DFT results

orthorhombic Y₄AsP₂ (Cmcm) by r²SCAN → volume dependence of the magnetic moment, ∂ln m/∂ln V 0.59, incompressibility K 79.6 GPa